First-principles data

HSE predicts that the Ga vacancy adjacent to B substituting for Ga in GaAs (charge -1, spin 1, about Cs symmetry, nucleus: As with 4 Ga at 2.45 to 2.48 Å, 7.9 Å from the atom with the most spin, mean of 2 alike) (remark: the isotropic part lacks core polarization; in a test radical the isotropic part was over 25% off the all-electron value) has an isotropic part of the ⁷⁵As hyperfine interaction of 8.66 MHz and an axial hyperfine interaction parameter b for ⁷⁵As (where A∥ = a + 2b) of 8.12 MHz.